* monoclinic Sn2Au2La (space group P21/m): PET-OMat-S (machine-learned potential) formation enthalpy -0.65 eV/atom
* monoclinic Mo2V (space group C2/m): RPA@r2SCAN formation enthalpy -0.12 eV/atom